First-principles data

Calculations on an O atom (bonded to 2 In and 1 Zn; 2.72 Å from the defect) at interstitial H (charge -1; as H on metal; nearest metals Zn at 1.7 Å, Ga at 1.9 Å, In at 3.0 Å, In at 3.3 Å and Zn at 3.4 Å) in am-InGaZnO4 with HSE06 on r2SCAN geometries (remark: such values missed their lab check; a learned potential made the glass; usually not the lowest form at this charge) yield a quadrupole coupling C_Q of ¹⁷O of 4.72 MHz.

With LAK on r2SCAN geometries, we obtain for an O atom (bonded to 1 In and 3 Zn at 1.93 to 2.16 Å) in amorphous In-Ga-Zn oxide (In:Ga:Zn = 4:1:1) (defect-free, quenched sample 1) (remark: such values missed their lab check; a learned potential made the glass) a quadrupole coupling C_Q of ¹⁷O of 2.76 MHz.